Calculated properties

The (1 0 0) face of orthorhombic Ti2SeS in Imm2 (d_slab = 6.7 Å) was studied in PBE, where its surface energy σ equals 1.3 J/m2.

Within r²SCAN, the (11-20) surface of ZrSiC2 in R3m (9.9 Å film) is found to have a surface energy σ of 1.3 J/m2.

The (0 0 1) face of monoclinic InScO3 in C2/m (d_slab = 19.9 Å) was studied in PET-OMat-S (machine-learned potential), where its surface energy σ equals 0.7 J/m2.

The (110) surface of Fe3Sn in Fm-3m (4.2 Å film) was studied in CHGNet 0.3.0 (machine-learned potential), where its surface energy σ equals 0.7 J/m2.